Calculated properties

[r2SCAN+rVV10] TiCr₂C₂Cl₂ [P3̄m1]: maximum atomic magnetic moment μ_max = 2.33 μB, net magnetization = 0.00 T, min(E_non-FM) − EFM = -115 meV per magnetic atom
[r2SCAN+U+rVV10] TlVHBr2 [Amm2]: maximum atomic magnetic moment μ_max = 1.88 μB, net magnetization = 0.00 T, min(E_non-FM) − EFM = -202 meV per magnetic atom
[r²SCAN] LiAgCuO2 [C2/m]: maximum atomic magnetic moment μ_max = 0.63 μB, net magnetization = 0.00 T, min(E_non-FM) − EFM = -7.3 meV per magnetic atom
[r²SCAN] sodium lanthanum manganese silicide NaLaMn₂Si₂ [P4mm]: maximum atomic magnetic moment μ_max = 3.75 μB, net magnetization = 0.00 T, magnitude of the spin polarisation of the Fermi-level density of states = 0.0 %, min(E_non-FM) − EFM = -193 meV per magnetic atom
[r2SCAN+rVV10] lithium technetium chloride Li₂TcCl₆ [R3̄]: maximum atomic magnetic moment μ_max = 2.07 μB, net magnetization = 0.00 T, min(E_non-FM) − EFM = -6 meV per magnetic atom
[r2SCAN+U+rVV10] manganese titanium chloride MnTiCl₄ [P2/m] (remark: the magnetic order is undecided): maximum atomic magnetic moment μ_max = 4.48 μB, net magnetization = 0.00 T, min(E_non-FM) − EFM = -18 meV per magnetic atom
[GGA-PBE] CuMn2Cl6 [C2/m]: maximum atomic magnetic moment μ_max = 4.15 μB, net magnetization = 0.00 T, magnitude of the spin polarisation of the Fermi-level density of states = 0.0 %, min(E_non-FM) − EFM = -45 meV per magnetic atom
[r²SCAN] lithium chromium fluoride LiCr₂F₆ [P1]: maximum atomic magnetic moment μ_max = 3.07 μB, net magnetization = 0.78 T, min(E_non-FM) − EFM = 3 meV per magnetic atom
[r²SCAN] sodium copper chloride Na₇Cu₂Cl₁₁ [P1̄]: maximum atomic magnetic moment μ_max = 0.57 μB, net magnetization = 0.00 T, min(E_non-FM) − EFM = -4 meV per magnetic atom
[r2SCAN+U] CuCoP₂O₇ [P1]: maximum atomic magnetic moment μ_max = 2.57 μB, net magnetization = 0.00 T, min(E_non-FM) − EFM = -13 meV per magnetic atom
[r²SCAN] indium chromium selenide InCrSe₂ [P6₃/mmc] (remark: the magnetic order is undecided): maximum atomic magnetic moment μ_max = 3.02 μB, net magnetization = 0.39 T, magnitude of the spin polarisation of the Fermi-level density of states = 87 %, min(E_non-FM) − EFM = 9 meV per magnetic atom
[r²SCAN] thorium nickel phosphide ThNiP [P6̄m2]: maximum atomic magnetic moment μ_max = 0.13 μB, net magnetization = 0.10 T, magnitude of the spin polarisation of the Fermi-level density of states = 21 %, min(E_non-FM) − EFM = 6 meV per magnetic atom